DFT results

OH-terminated α-cristobalite SiO2(101) with 4.9 single Si-OH groups per nm², band of the symmetric N-H stretch of weakly hydrogen-bonded NH2 bonded to N (mixed with the N-H stretch of NH bonded to Mo and N; one mode per cell) at the reacting site after the step O-MoCl4* + N2H4 → O-MoCl3(NHNH2)* + HCl (earlier: MoCl5 binds at O-H and loses Cl as HCl), 1.6 nm² cell by PBEsol (remark: such values missed their lab check in r2SCAN+rVV10; the product may have lower forms) → harm. freq. 3261 1/cm